Computed values

Q: What does r2SCAN+rVV10 give for Ba₄SI₃ (No. 166)?
A: The polarised reflectance contrast ΔR at 1550 nm is 0 points.